DFT results

Q: What does r2SCANh give for tetragonal CsRbLuGaO4 (I-4)?
A: The electronic permittivity is 2.97, the lowest optical vibration at Γ is 60 cm⁻¹ and the highest vibration at Γ, with the longitudinal shift is 774 cm⁻¹.

Task: estimate the HSE06 result for triclinic Cu4B4TeSe7 (P1).
Answer: electronic permittivity 7.85, lowest optical vibration at Γ 67 cm⁻¹ and highest vibration at Γ, with the longitudinal shift 646 cm⁻¹